formula	symmetry	system	functional	remark	binding energy Eb for (Ba_{Hf}-F_{i})[−3] formed from Ba_{Hf}[−2] + F_{i}[−1] (positive if bound) [eV]
monoclinic HfO2	#14	Ba substituting for Hf complexed with interstitial F	HSE06 hybrid DFT	Ba_Hf–F_i can rearrange into a lower defect; F_i can rearrange into a lower defect	0.53